DFT results

Compound, Symmetry, Case, Functional, Result
B2 PtAl(1 1 0) surface, "Pm-3m, no. 221", 8.7 Å thin film, GGA-PBEsol, surface energy γ 1.16 J m-2
InAl3As3Sb, "Cm, no. 8", -, SevenNet-l3i5+D3(BJ) (machine-learned potential), Hill shear modulus 24.64 GPa; Hill Young's modulus E_H 65.24 GPa; maximum zone-centre phonon frequency ω_max of the modelled cell 352.0 cm^-1; Voigt-Reuss-Hill Poisson ratio ν_VRH 0.324; empirical-model Hv 3.721 GPa; polycrystalline longitudinal sound velocity 4.658 km/s